formula, case, theory, remark, quadrupole coupling C_Q of ¹⁷O [MHz]
amorphous InGaZnO4, "O atom (bonded to 2 In and 2 Zn; 2.90 Å from the defect) at an O vacancy holding one H (charge +1; as H on metal; the missing O was bonded to 2 In, 1 Ga and 1 Zn; nearest metals Ga at 2.0 Å, In at 2.3 Å, Zn at 2.3 Å, In at 2.4 Å and Zn at 3.3 Å)", LAK on r²SCAN geometries, such values missed their lab check; a learned potential made the glass, 2.30